Simulation summary

Compound, Symmetry, System, Theory, Result
α-Ta₂C, -, "(0001) biaxial strain, ε∥ = +2%, ε⊥ = 0", SevenNet-0 (machine-learned potential), "energy relative to the unstrained cell 17.30 meV/atom; mean in-plane stress, positive in tension 9.531 GPa"
Sc₄InAl₂GaN₈, P2/m, -1% uniaxial strain parallel to [010], PET-MAD-S 1.6+D3(BJ) (machine-learned potential), "energy relative to the unstrained cell 1.501 meV/atom; uniaxial stress, positive in tension -4.466 GPa"
SnSiGe₂, I-42d, under biaxial strain of -2% in the (001) plane, PET-MAD-S 1.6 (machine-learned potential), "energy relative to the unstrained cell 6.479 meV/atom; mean in-plane stress, positive in tension -2.147 GPa"
Zr₂TaCo₂Si₃, Cmc2₁, under biaxial strain of -0.8% in the (001) plane, PET-OMat-S (machine-learned potential), "energy relative to the unstrained cell 2.192 meV/atom; mean in-plane stress, positive in tension -2.880 GPa"